{"compound": "NaCsSeO4", "space_group": "#82", "method": "HSE06 hybrid DFT", "theoretical density [g/cc]": 3.004, "mean nearest-neighbour distance [Å]": 1.942, "cell parameter a [Å]": 6.189, "lattice parameter c [Å]": 8.625, "average Cs-site bond length (4 nearest neighbors) [Å]": 3.106}
{"compound": "intermetallic NiIn2SnBi", "space_group": "#156", "method": "r2SCAN meta-GGA", "theoretical density [g/cc]": 8.256, "mean nearest-neighbour distance [Å]": 2.720, "cell parameter a [Å]": 4.273, "lattice parameter c [Å]": 7.834, "average Ni-site bond length (7 nearest neighbors) [Å]": 2.683}
{"compound": "titanium zirconium carbide (TiZrC)", "space_group": "#166", "method": "r2SCAN meta-GGA", "theoretical density [g/cc]": 5.501, "mean nearest-neighbour distance [Å]": 2.185, "cell parameter a [Å]": 3.214, "lattice parameter c [Å]": 30.58, "average Zr-site bond length (3 nearest neighbors) [Å]": 2.296}
{"compound": "cesium cadmium oxide (Cs2CdO2)", "space_group": "#139", "method": "HSE06 hybrid DFT", "theoretical density [g/cc]": 4.688, "mean nearest-neighbour distance [Å]": 2.355, "cell parameter a [Å]": 4.437, "lattice parameter c [Å]": 14.76, "average Cs-site bond length (5 nearest neighbors) [Å]": 3.130}
{"compound": "lutetium tantalum oxide (Lu6TaO12)", "space_group": "#148", "method": "r2SCAN meta-GGA", "theoretical density [g/cc]": 9.767, "mean nearest-neighbour distance [Å]": 2.091, "cell parameter a [Å]": 9.599, "lattice parameter c [Å]": 9.093, "average distance d_avg from Lu to the 6 nearest atoms [Å]": 2.235}
{"compound": "intermetallic IrCoCuAl", "space_group": "#216", "method": "r2SCAN meta-GGA", "theoretical density [g/cc]": 11.26, "mean nearest-neighbour distance [Å]": 2.539, "cell parameter a [Å]": 5.864, "average Co-site bond length (8 nearest neighbors) [Å]": 2.539}
{"compound": "Ga7As5Sb2", "space_group": "#119", "method": "r2SCAN meta-GGA", "theoretical density [g/cc]": 5.373, "mean nearest-neighbour distance [Å]": 2.496, "cell parameter a [Å]": 4.108, "lattice parameter c [Å]": 40.53, "average Ga-site bond length (4 nearest neighbors) [Å]": 2.514}
{"compound": "barium lead hafnium oxide (BaPbHf2O6)", "space_group": "#44", "method": "DFT (PBEsol)", "theoretical density [g/cc]": 9.263, "mean nearest-neighbour distance [Å]": 2.165, "cell parameter a [Å]": 5.854, "lattice constant b [Å]": 8.267, "lattice parameter c [Å]": 5.909, "average Ba-site bond length (5 nearest neighbors) [Å]": 2.876}
{"compound": "titanium molybdenum silicide (TiMoSi4)", "space_group": "#22", "method": "r2SCAN meta-GGA", "theoretical density [g/cc]": 5.192, "mean nearest-neighbour distance [Å]": 2.503, "cell parameter a [Å]": 4.663, "lattice constant b [Å]": 8.250, "lattice parameter c [Å]": 8.519, "average Mo-site bond length (10 nearest neighbors) [Å]": 2.656}
{"compound": "HgTlAs3O6", "space_group": "#146", "method": "HSE06 hybrid DFT", "theoretical density [g/cc]": 5.509, "mean nearest-neighbour distance [Å]": 1.864, "cell parameter a [Å]": 9.804, "lattice parameter c [Å]": 7.885, "average Hg-site bond length (3 nearest neighbors) [Å]": 2.546}
{"compound": "scandium tungsten nitride (Sc2WN4)", "space_group": "#70", "method": "r2SCAN meta-GGA", "theoretical density [g/cc]": 6.047, "mean nearest-neighbour distance [Å]": 1.935, "cell parameter a [Å]": 6.265, "lattice constant b [Å]": 10.01, "lattice parameter c [Å]": 11.55, "average Sc-site bond length (6 nearest neighbors) [Å]": 2.283}
{"compound": "GaIn2BP4", "space_group": "#38", "method": "HSE06 hybrid DFT", "theoretical density [g/cc]": 4.423, "mean nearest-neighbour distance [Å]": 2.233, "cell parameter a [Å]": 3.820, "lattice constant b [Å]": 7.631, "lattice parameter c [Å]": 11.18, "average distance d_avg from In to the 4 nearest atoms [Å]": 2.512}
{"compound": "Rb3KPo2", "space_group": "P-4m2", "method": "r2SCAN meta-GGA", "theoretical density [g/cc]": 3.662, "mean nearest-neighbour distance [Å]": 3.736, "cell parameter a [Å]": 6.116, "lattice parameter c [Å]": 8.648, "average distance d_avg from K to the 4 nearest atoms [Å]": 3.717, "average distance d_avg from Rb to the 4 nearest atoms [Å]": 3.755}
{"compound": "barium copper arsenide (BaCu2As2)", "space_group": "#123", "method": "r2SCAN meta-GGA", "theoretical density [g/cc]": 6.565, "mean nearest-neighbour distance [Å]": 2.652, "cell parameter a [Å]": 4.006, "lattice parameter c [Å]": 6.529, "average Cu-site bond length (4 nearest neighbors) [Å]": 2.475}
{"compound": "intermetallic MnPt2Ga", "space_group": "#123", "method": "r2SCAN meta-GGA", "remark": "not the ground state", "theoretical density [g/cc]": 14.51, "mean nearest-neighbour distance [Å]": 2.715, "cell parameter a [Å]": 4.016, "lattice parameter c [Å]": 3.654, "average Pt-site bond length (8 nearest neighbors) [Å]": 2.715}
{"compound": "lithium barium iodide (Li2BaI4)", "space_group": "#12", "method": "HSE06 hybrid DFT", "remark": "doubtful: two programs disagree under PBEsol", "theoretical density [g/cc]": 3.626, "mean nearest-neighbour distance [Å]": 2.847, "cell parameter a [Å]": 15.46, "lattice constant b [Å]": 5.016, "lattice parameter c [Å]": 7.946, "β (conventional cell) [deg]": 101.8}